Calculated properties

r²SCAN+rVV10 gives single V atom on free-standing monolayer 1H-MoSe2 with one Se of the top layer substituted by O (at the transition state for passing through) a shortest V-Se distance of 2.31 Å and a deformation energy of the sheet of 4.97 eV. r2SCAN predicts that an O vacancy holding one H (charge -1; with two electrons trapped on metals) in amorphous InZnO_x (In/Zn = 1/2) (remark: not checked against measurements; a learned potential made the glass; without the cell's charged background, about 0.2 eV higher per unit of positive charge; with the core hole its sign may differ; most sites may ionize in a larger cell; some sites include a lasting rearrangement of the glass; most sites are probably less stable than at charge +1) has an initial-state O 1s binding-energy shift (averaged over the O within 4 Å of the defect, relative to the same atoms without it, mean over 24 sites) of -0.03 eV, an initial-state O 1s binding-energy shift (averaged over the O within 4 Å of the defect, relative to the same atoms without it, lowest of 24 sites) of -0.30 eV and an initial-state O 1s binding-energy shift (averaged over the O within 4 Å of the defect, relative to the same atoms without it, highest of 24 sites) of 0.13 eV. TASK predicts that interstitial F near the a-Al2O3/a-InGaZn4O7 interface (0.3 Å into the amorphous Al2O3 from interface 1, bonded to 2 Al at charge +3, bonded to 1 Al + 1 Zn at charge -1) (remark: one site in one model; one charge is only metastable; the glass itself may hold the carrier; the same calculation in HSE06 missed its lab check) has a transition level above valence band of amorphous InGaZn4O7 (0/-1) of -0.01 eV. r²SCAN+rVV10 predicts that the band of the C-O stretch of O bonded to C and Mo (one mode per cell) at the reacting site after the step W(CO)6 → W(CO)5* + CO* on Mo(110) with no preadsorbed species (1.1 nm² cell) (remark: the product may have lower forms) has a mean length of the stretching bonds of 1.281 Å and a Cartesian force constant between the bond's two atoms (along the bond) of 36.4 eV/Å². PBEsol predicts that the band of the Ta-Cl stretch of Cl bonded to Ta (one mode per cell) at the reacting site after the step O-H* + TaCl5 → O-TaCl4* + HCl on hydroxylated monoclinic HfO2(-111), with 2.3 terminal OH and 2.3 bridging OH per nm² (1.3 nm² cell) (remark: the product may have lower forms) has a mean length of the stretching bonds of 2.323 Å. r2SCAN predicts that an O atom (bonded to 2 In and 1 Ga; 3.21 Å from the defect) at an O vacancy with one H 2.3 Å away (charge -1; as H on metal; the missing O was bonded to 3 In; the metals nearest to the vacant site are In at 1.5 Å, In at 1.9 Å, In at 2.3 Å, In at 3.1 Å and In at 3.5 Å) in amorphous 10:1:1 indium-gallium-zinc oxide (remark: not checked against measurements; a learned potential made the glass; it may ionize in a larger cell; metals trap two of the electrons, and in HSE06 such forms are almost never as stable as charge +1; without the cell's charged background, about 0.2 eV higher per unit of positive charge; with the core hole its sign may differ) has an initial-state O 1s binding-energy shift (relative to its element's mean in the defect-free film) of -0.15 eV and an initial-state O 1s binding-energy shift (relative to the same atom without the defect) of -0.30 eV. r2SCAN predicts that an In atom (bonded to 6 O; 3.96 Å from the defect) at an O vacancy holding one H (charge -1; as H on metal; the missing O was bonded to 2 In and 2 Zn; nearest metals Zn at 2.1 Å, Zn at 2.2 Å, In at 2.5 Å, In at 2.5 Å and In at 3.2 Å) in amorphous InZnO_x (In/Zn = 2/1) (remark: not checked against measurements; a learned potential made the glass; the structure isn't a minimum in HSE06; it may ionize in a larger cell; metals trap two of the electrons, and in HSE06 such forms are almost never as stable as charge +1; includes a lasting rearrangement of the glass; without the cell's charged background, about 0.2 eV higher per unit of positive charge; with the core hole its sign may differ) has an initial-state In 1s binding-energy shift (relative to its element's mean in the defect-free film) of -0.19 eV and an initial-state In 1s binding-energy shift (relative to the same atom without the defect) of -0.13 eV. ωB97M-V//ωB97X-D3(BJ) gives the reactant complex of the gas-phase protolysis Mo((CH3)3CN)2(N(CH3)2)2 + HCOOH → Mo((CH3)3CN)2(N(CH3)2)(HCOO) + HN(CH3)2 (singlet) (remark: not checked against measurements) an enthalpy at 298 K relative to the separated reactants of -45.5 kJ/mol.